Calculated properties

formula, case, method, remark, E_a relative to separately adsorbed reactants [eV]
reaction Ru(tmm)(CO)3* + O* → Ru(tmm)(CO)2* + CO2* on Ru(0001), tmm: trimethylenemethane, optB88-vdW//rev-vdW-DF2, "the same calculation in rev-vdW-DF2 missed its lab check; only an estimate, as no saddle converged", 1.52
surface reaction MoOF4(ads) + AlH2(ads) → MoOF3(ads) + AlH2F(ads) on Mo(110), -, rev-vdW-DF2, this method missed its lab check, 0.28
"H transfer from adsorbed N2H4 to adsorbed acac, giving Hacac* + NH2NH*, on Ir(111)", "Hacac: acetylacetone (enol), acac: acetylacetonate", RPBE//rev-vdW-DF2, -, 0.39
the reaction H2O* + Cl* → HCl* + OH* on Rh(211), -, rev-vdW-DF2, this method missed its lab check; freeing the products takes more than this barrier; a reactant or product has no intact minimum, 1.23
step in which adsorbed Al(C2H5)3Cl and adsorbed Ti(CH3)Cl2 react to give adsorbed Al(C2H5)2Cl and adsorbed Ti(C2H5)(CH3)Cl2 on Al-terminated Al3Ti(110), -, RPBE//rev-vdW-DF2, "the saddle is only one stage's, and another may be higher; the barrier may be too low, as DFT didn't follow the whole path; DFT didn't follow the whole path", 0.85
reaction Cu(iPr-amd)* + O* → Cu* + CH3CH(CH3)NC(CH3)(O)NCH(CH3)CH3* on Cu(111), "iPr-amd: N,N'-diisopropylacetamidinate", optB88-vdW//rev-vdW-DF2, the same calculation in rev-vdW-DF2 missed its lab check, 1.66
surface reaction SiH4(ads) + F(ads) → SiH3(ads) + HF(ads) on W(110), -, rev-vdW-DF2, "this method missed its lab check; probably too high; only an estimate, as no saddle converged", 1.28